DFT results

We ran DFT (r2SCAN) on a neutral Si vacancy (V<sub>Si</sub>) (next to 4 Co, 2 Ni and 2 Si) in NiCoSi<sub>2</sub> (Pmc2<sub>1</sub>, #26) (32-atom host supercell) and found that its density of electronic states g(E) within roughly 0.4 eV on either side of the Fermi level is 0.388 states/eV per atom.
We ran DFT (r2SCAN) on Cd on the Mg site (Cd<sub>Mg</sub>) in VMg<sub>2</sub>Br<sub>6</sub> (P-31m, #162) (substituted fraction x = 1/6) and found that its net spin magnetic moment per cell is 9 μB and its largest on-site spin moment is 2.643 μB.
When vanadium on the W site in WNbSe<sub>4</sub> (P-3m1, #164) (substituted fraction x = 1/6) is calculated with DFT (LDA) (remark: doubtful), the density of electronic states g(E) within roughly 0.4 eV on either side of the Fermi level is 0.482 states/eV per atom.
We ran LAK on Tl<sub>9</sub>ScLa<sub>2</sub> (P-3m1, #164) and found that its calculated energy gap is 0.00 eV.